DFT results

Calculations on the reaction O-Sb(OEt)2* + H → O-Sb(OEt)* + EtOH (ligand's removal by a hydrogen atom; following O-H* + Sb(OEt)3 → O-Sb(OEt)2* + EtOH; the grafted Sb is bonded to one O of the surface) on low-cristobalite SiO2(101) with 4.9 single silanol groups per square nanometre (surface supercell of 1.63 nm²) with rev-vdW-DF2//r²SCAN+rVV10 (remark: not checked against measurements; a lower path may exist) yield an Ea from the adsorbed state of 0.27 eV, a TS energy vs. separated reactants of 0.20 eV, an activation energy of the reverse reaction starting from the adsorbed products of 1.90 eV and an overall energy barrier including desorption (largest rise from any state to a later one) of 0.82 eV.